Compound, Space group, System, Method, Remark, Result
"silanol-terminated alpha-quartz SiO2(0001) (9.7 OH nm⁻², all geminal)", -, "ordered monolayer of the aminosilane C22H49NSi (O-H* + R-SiMe2(NMe2) → O-SiMe2R* + HNMe2, R = octadecyl)", BEEF-vdW on rev-vdW-DF2 geometries, "not checked against measurements; a small difference, which magnifies errors", "reaction energy per added molecule (on going from 1.95 to 2.44 per nm², negative if favourable) -0.9 eV; reaction energy per added molecule (on going from 2.44 to 3.25 per nm², negative if favourable) 1.1 eV"
pair of neutral Y and Nb atoms in vacuum, -, "lowest electronic state obtained, classical binary collision, repulsive part of the potential only, niobium on yttrium at rest, incident energy in the lab frame", scalar-relativistic r²SCAN, not checked against measurements, nuclear stopping cross section (at 204 eV) 486 eV Å²; nuclear stopping cross section (at 613 eV) 942 eV Å²; nuclear stopping cross section (at 2045 eV) 1710 eV Å²; nuclear stopping cross section (at 6135 eV) 2660 eV Å²
cristobalite-like GeSe2, I-42d, substitutional Si impurity at the Se site, HSE06, -, "distance from the Si atom to its nearest neighbour, Se (charge +2) 2.46 Å; displacement of the Si atom from the lattice site (charge +2) 2.09 Å; distance from the Si atom to its nearest neighbour, Ge (charge 0) 2.46 Å; displacement of the Si atom from the lattice site (charge 0) 0.82 Å; distance from the Si atom to its nearest neighbour, Se (charge -2) 2.37 Å; displacement of the Si atom from the lattice site (charge -2) 0.33 Å"
a free-standing (112) film of 4 cation layers cut from tetragonal (P42/nmc) HfO2, -, "indexed on a 3.6 × 3.6 × 5.2 Å cell, bare", r²SCAN on r²SCAN+rVV10 geometries, not checked against measurements, energy of the crystal that it was cut from relative to the bulk monoclinic (P21/c) phase 147.5 meV per cation